Q: What does PET-OMat-S (machine-learned potential) give for CdPbPSb [I2₁2₁2₁]?
A: The heat of formation is 0.10 eV per atom.

Q: What does HISS give for GaAl₄N₂As₃ [I-4m2] (at 6 GPa)?
A: The calculated minimum direct band gap is 0.357 eV.

Q: What does GGA-PBEsol give for TiNb₅Ir₂ [P-4m2]?
A: The DOS within ~0.2 eV of E_F is 0.659 states/eV per atom.

Q: What does GAM give for Mg₂Ni₂Si₃ [C2/m]?
A: The calculated VBM–CBM gap is 0.00 eV.

Task: estimate the HSE06 hybrid DFT result for Sr₃Ta₂TiO₉ [P-3m1] (ε_[11-20] = -2.4%, uniaxial).
Answer: DOS within ~0.4 eV of E_F 0.193 states/eV per atom, strain energy 5.397 meV/atom and uniaxial tensile stress (negative in compression) -5.769 GPa

Q: What does GGA-PBEsol give for Rb2LiAuH6 [I4/mmm] (+0.5% uniaxial strain along [100])?
A: The strain energy is 0.010 meV/atom and the uniaxial tensile stress (negative in compression) is 0.142 GPa.

Q: What does TPSSh give for Pb2Hg2STe3 [P3m1]?
A: The atomic volume is 38.1 Å³ per atom.

Task: estimate the GGA-PBEsol result for MgHg₂Pb₂Se₅ [I-4m2].
Answer: calculated minimum direct band gap 0.783 eV

Task: estimate the PET-MAD-S 1.6 (machine-learned potential) result for Ag2CdGeS4 [Pmn21].
Answer: heat of formation -0.47 eV per atom

Q: What does HSE06 hybrid DFT give for Li₄IrO₄ [I4/m] (remark: not the ground state)?
A: The heat of formation is -1.58 eV per atom.

Q: What does DFT-LDA give for ordered TaMn₂Ge₀.₅Si₀.₅ [P4/mmm] (in the unit cell of V₂Mn₄GeSi)?
A: The DOS within ~0.2 eV of E_F is 0.795 states/eV per atom.

Q: What does r2SCAN meta-GGA give for Ca₂CuAgNiO₂S₂ [I-4m2]?
A: The DOS within ~0.2 eV of E_F is 0.240 states/eV per atom, the spin polarization near the Fermi level is -76.35 % and the largest atomic spin magnetic moment is 1.222 μB.

Task: estimate the GGA-PBEsol result for YCo₂Sb₂ [I4/mmm].
Answer: ρ 7.979 g/cc, average nearest-neighbor distance ⟨d_NN⟩ 2.608 angstrom, lattice parameter a 4.188 angstrom, lattice constant c 10.69 angstrom and ⟨d⟩ from the Sb site to its 5 NNs 2.520 angstrom

Q: What does GGA-PBEsol give for Na₂TiWN₄ [I-4] (remark: doubtful)?
A: The effective mass of electrons is 0.85 m_e.

Q: What does GGA-PBEsol give for LaCN₂Cl [P2₁/m] ((001) biaxial strain, ε_∥ = -3.6%, ε_⊥ = 0)?
A: The total (electronic + ionic) dielectric constant is 11.5.

Task: estimate the HSE06 hybrid DFT result for InGa₂BSb₄ [R3m].
Answer: DOS within ~0.2 eV of E_F 0.038 states/eV per atom